Simulation summary

Ge2Si in No. 5, (100)-oriented surface, 8.3 Å film, hydrogen-capped by PET-OMat-S (machine-learned potential) → surface energy referenced to the bulk and molecular H2 0.339 J/m²
SnGe in P63mc, (10-10) surface, 7.5 Å film, hydrogen-capped by PBEsol → surface energy referenced to the bulk and molecular H2 0.362 J/m²
SnGe4 in No. 88, (101)-oriented surface, 9.9 Å film, hydrogen-capped by r²SCAN → surface energy referenced to the bulk and molecular H2 0.425 J/m²
SiSn in No. 58, (001)-oriented surface, 10.6 Å film, hydrogen-capped by r²SCAN → surface energy referenced to the bulk and molecular H2 0.304 J/m²